First-principles data

monoclinic hafnia in No. 14, interstitial H paired with La substituting for Hf (H_i–La_Hf) by DFT-HSE06 → metastable acceptor level (-1/0) above E_v 5.57 eV, metastable acceptor level (-1/0) below E_c 0.12 eV, metastable double acceptor level (-2/-1) above E_v 2.80 eV, metastable double acceptor level (-2/-1) below E_c 2.89 eV
NaInS2 in No. 166, (10-11)-oriented surface, terminated by a half layer of Na over S by DFT-r2SCAN → surface energy per unit area 0.51 J/m²
4H-silicon carbide, O substituting for C paired with As substituting for Si (O_C–As_Si) by DFT-HSE06 → total magnetization for charge state q = +3 0 Bohr magnetons, total magnetization for charge state q = +2 1 Bohr magnetons, total magnetization for charge state q = +1 0 Bohr magnetons
Ca2Mg2GeSi in No. 99, La substituting for Ca (La_Ca), site 1a at 0 0 0, in the growth that favours it most by r²SCAN with HSE06 band edges → formation energy ΔE_f with the Fermi level at the center of the bandgap 0.18 eV
Ru2CrGe in No. 225, (100)-oriented surface, terminated by CrGe over 2 Ru and, on the other side, terminated by 2 Ru over CrGe by DFT-r2SCAN → average surface energy of the two slab faces 2.82 J/m², azimuthally averaged mean surface stress (tensile > 0) 2.2 N/m
cesium hexafluorozirconate (Cs2ZrF6) in No. 164, Er substituting for Zr (Er_Zr) by r²SCAN with HSE06 band edges (remark: further charges may be stable) → PL FWHM (300 K, electron capture, initial charge 0) 0.99 eV
monoclinic zirconium dioxide in No. 14, Sr substituting for Zr paired with Si substituting for Zr (Sr_Zr–Si_Zr) by DFT-HSE06 (remark: the host may rearrange around Si_Zr–Sr_Zr(0); the host may rearrange around Sr_Zr(0)) → binding energy (neutral defects, positive if bound) 1.49 eV
InSb0.378P0.622 in No. 216, random mixed crystal by r²SCAN+rVV10 → mixing enthalpy 36.2 meV per atom, mixing enthalpy interaction parameter 0.308 eV per shared site, crystallographic density D_x 5.22 g/cm³, departure of the cell volume from Vegard's law (positive if larger) -0.4 %
full-Heusler Ru2TiSn, (100)-oriented surface, terminated by a half layer of Ru over TiSn by DFT-r2SCAN → calculated band gap at the surface 0.00 eV
CuP15 in No. 2, (001)-oriented surface, terminated by P over 2 P by r²SCAN+rVV10 → calculated band gap at the surface 1.29 eV
Ba0.5Sr0.5NbO3 in No. 221, random mixed crystal by DFT-r2SCAN → E_form -3.10 eV/atom
Lu2Ru0.25Sn1.75O7 in Fd-3m, random alloy by DFT-HSE06 → calculated bandgap 2.65 eV
MgZrN2 in No. 166, S substituting for N (S_N), in the growth that favours it most by r²SCAN with HSE06 band edges (remark: further charges may be stable) → formation energy ΔE_f with the Fermi level at the center of the bandgap 1.24 eV
LiSr2NH2 in No. 62, (101)-oriented surface, terminated by SrH over H, from the bulk band edges by DFT-HSE06 → electron affinity χ 0.78 eV
Ti6Co7Al16 in No. 225, (110)-oriented surface, terminated by Ti2Co3Al8 over 2 Al by DFT-r2SCAN → work function Φ 4.49 eV
InGaS3 in No. 36, F substituting for S (F_S), site 4a at 0 0.4 0.69 by r²SCAN+rVV10 with HSE06 band edges → unpaired electron count at charge +1 0.00, unpaired electron count at charge 0 1, unpaired electron count at charge -1 0.00
InSbS in C2/m, S vacancy by r²SCAN+rVV10 with HSE06 band edges → unpaired electron count at charge 0 0.00, unpaired electron count at charge -1 1, unpaired electron count at charge -2 0.00
β-silicon nitride, Ge substituting for Si paired with C substituting for Si (Ge_Si–C_Si) by DFT-r2SCAN → donor level (0/+1) above E_v 0.09 eV, acceptor level (-1/0) above E_v 3.37 eV, double acceptor level (-2/-1) above E_v 3.61 eV
SrNi2Ge2 in No. 139, (001)-oriented surface, terminated by a half layer of Sr over Ge by DFT-r2SCAN → surface energy per unit area 1.04 J/m²
Ga2TeS2 in No. 9, Co substituting for Ga (Co_Ga), site 4a at 0 0.07 0, in the growth that favours it most by r²SCAN+rVV10 with HSE06 band edges → E_form at the VBM (q = +2) 1.35 eV, E_form at the VBM (q = +1) 1.07 eV, E_form at the VBM (q = 0) 1.20 eV, E_form at the VBM (q = -1) 1.95 eV, E_form at the VBM (q = -2) 4.27 eV, E_form at the VBM (q = -3) 7.15 eV
Tm6UO12 in No. 148, interstitial H (H_i), in the growth that favours it most by r²SCAN with HSE06 band edges (remark: further charges may be stable) → formation energy ΔE_f with the Fermi level at the center of the bandgap 0.08 eV
CuBeGaSe3 in Cm, self-trapped hole by DFT-r2SCAN (remark: no self-trapped carrier was found) → self-trapping energy 0.00 eV
Pr4Ga2O9 in P21/c, Er on Pr's site, site 4e at 0.47 0.59 0.19 by r²SCAN with HSE06 band edges (remark: 4f levels left out) → donor level (0/+1) above E_v 0.91 eV, donor level (0/+1) below E_c 4.24 eV
ScAuAl4Ge2 in R-3m, (10-11) surface, ending in half a plane of Sc over Al by DFT-r2SCAN → surface energy per unit area 1.13 J/m²